DFT results

Q: What does MVS give for a neutral Ni vacancy defect (v_Ni) (site 8 of 8) in Ni31Si12 (P321) (periodic cell with 43 atoms)?
A: The electronic DOS in a window of about ±0.4 eV centered on the Fermi energy is 0.673 states/eV per atom.